Simulation summary

compound	symmetry	theory	remark	result
NiFe	P4/nmm	DFT (PBEsol)	doubtful	spin polarisation near the Fermi level -24.48 %
YScInN3	P4/nmm	DFT (PBEsol)	without LO-TO splitting	ω_max(Γ) 629 cm-1